HSE06-D3(BJ)//r2SCAN+rVV10 predicts that the reaction O-H* + Ta(NMe2)5 → O-Ta(NMe2)4* + HNMe2 (Ta(NMe2)5 = pentakis(dimethylamido)tantalum) at a full inhibitor layer of bis(dimethylamino)dimethylsilane (bound by SiMe2(NMe2)2 + H* → SiC4H12N* + C2H7N; 2.1 per nm²) on amorphous SiO2 with 4.1×10¹⁴ OH/cm² (1.45 nm² surface unit cell) (remark: not checked against measurements; an unconfirmed saddle; one patch of a glass that a learned potential made; the slab has a lower form) has an E_TS relative to the separated reactants of 0.49 eV, an activation barrier from the adsorbed state of 1.37 eV and a transition-state energy difference between the inhibited and uninhibited surfaces (inhibited − uninhibited, each at its best site) of 1.73 eV.